formula & space group & system & theory & calculated widest DOS gap near the Fermi level E$_{F}$ [eV] & calculated electronic gap between occupied and empty levels [eV] \\
\hline
hexagonal Mg$_{3}$BN$_{3}$ & P6$_{3}$/mmc, no. 194 & Te$_\text{Mg}$ (4-fold site), substituted fraction x = 1/18 & HSE06 & 1.341 & 1.341 \\